Simulation summary

Calculations on the mean spectrum of 8 random O atoms in a-InGaZnO₄ (cooling rate 270 K/ps) (defect-free, quenched sample 3, 1 eV broadening, energy scale calibrated to ZnO's measured peak) with LAK with a full core hole on r2SCAN geometries (remark: such values missed their lab check; a learned potential made the glass) yield an onset of the O K-edge absorption (where the cross-section reaches 0.25 Mb) of 531.70 eV, a centroid of the O K-edge absorption (over 528 to 548 eV) of 538.37 eV and a peak energy of the O K-edge absorption (the only peak) of 534.3 eV.
With r2SCAN with half a core hole, we obtain for an O atom (neighbours In at 2.12 Å (which has 6 O), In at 2.13 Å (6 O), In at 2.15 Å (6 O), In at 2.57 Å (5 O)) in amorphous In-Zn oxide (In:Zn = 1:1) (defect-free, quenched sample 2, 1 eV broadening, energy scale calibrated to ZnO's measured peak) (remark: such values missed their lab check; a learned potential made the glass) an onset of the O K-edge absorption (where the cross-section reaches 0.25 Mb) of 531.19 eV, a centroid of the O K-edge absorption (over 528 to 548 eV) of 538.30 eV, a peak energy of the O K-edge absorption (1st of 2 peaks) of 533.4 eV and a peak energy of the O K-edge absorption (2nd of 2 peaks) of 539.0 eV.
Calculations on an O atom (of a hydroxyl; neighbours Zn at 1.97 Å (which has 4 O), In at 2.14 Å (5 O); H at 0.970 Å; 0.97 Å from the defect) at interstitial H (charge +1; as a hydroxyl; nearest metals Zn at 2.5 Å, Zn at 2.5 Å, In at 2.7 Å, Ga at 2.9 Å and Zn at 3.0 Å) in amorphous In-Ga-Zn-O (In:Ga:Zn = 1:3:6) (1 eV broadening, energy scale calibrated to ZnO's measured peak) with r2SCAN with half a core hole (remark: such values missed their lab check; a learned potential made the glass; the structure isn't a minimum in HSE06) yield an onset of the O K-edge absorption (where the cross-section reaches 0.25 Mb) of 533.40 eV, a centroid of the O K-edge absorption (over 528 to 548 eV) of 539.72 eV, a peak energy of the O K-edge absorption (1st of 2 peaks) of 536.2 eV and a peak energy of the O K-edge absorption (2nd of 2 peaks) of 538.9 eV.
With LAK with a full core hole on r2SCAN geometries, we obtain for a random O atom in amorphous In-Ga-Zn oxide (In:Ga:Zn = 1:1:2) (defect-free) (remark: such values missed their lab check; a learned potential made the glass) an onset of the O K-edge absorption (where the cross-section reaches 0.25 Mb, with 1 eV broadening, calibrated to ZnO's measured peak, mean over 32 sites) of 532.00 eV, an onset of the O K-edge absorption (where the cross-section reaches 0.25 Mb, with 1 eV broadening, calibrated to ZnO's measured peak, lowest of 32 sites) of 531.12 eV, an onset of the O K-edge absorption (where the cross-section reaches 0.25 Mb, with 1 eV broadening, calibrated to ZnO's measured peak, highest of 32 sites) of 532.65 eV, a scatter (1σ) of the onset of the O K-edge absorption (over 32 sites) of 0.39 eV, an onset of the O K-edge absorption (where the cross-section reaches 0.25 Mb, with 1 eV broadening, calibrated to ZnO's measured peak, mean over the 3 sites where it's bonded to 2 Ga and 1 Zn) of 532.56 eV and an onset of the O K-edge absorption (where the cross-section reaches 0.25 Mb, with 1 eV broadening, calibrated to ZnO's measured peak, mean over the 4 sites where it's bonded to 1 Ga and 2 Zn) of 532.17 eV.